1. TiNbSi2As2 [P4mm]: PBEsol+DMFT largest long-lived d-shell local moment in the paramagnetic state 0.085 μB, largest equal-time local magnetic moment of any d shell 1.711 μB
2. Ag5Al [Cmmm], point defect V_Ag⁰ (site 3 of 3), supercell of 36 atoms, under silver-rich conditions: MACE-MPA-0 (machine-learned potential) defect formation energy 0.78 eV
3. Mo2CSi [P-6m2], (11-20) surface, 5.9 Å film: r2SCAN meta-GGA electron work function 3.98 eV
4. Hf4NiSi [P4/mcc], (101) surface, 8.0-Å-thick slab: DFT (PBEsol) electron work function 3.70 eV
5. Sn5Te7 [P-3m1], In substituting for Sn (site 2 of 3), 1 in 15: r2SCAN meta-GGA density of states N(E) averaged over approximately E_F ± 0.4 eV 0.450 states/eV per atom
6. Ir2Ni3 [R-3m], (10-11) surface, 9.1-Å-thick slab: DFT (PBEsol) (remark: doubtful: two programs disagree under PBEsol) magnetization M 0.22 Bohr magnetons per atom
7. PtCuZn3 [C2/c], point defect Au_Cu, substituted fraction x = 1/6: r2SCAN+SOC density of states N(E) averaged over approximately E_F ± 0.4 eV 0.276 states/eV per atom
8. Fe7Pt6 [R-3m], (10-11) surface, 8.1-Å-thick slab: r2SCAN meta-GGA magnetization M 1.78 Bohr magnetons per atom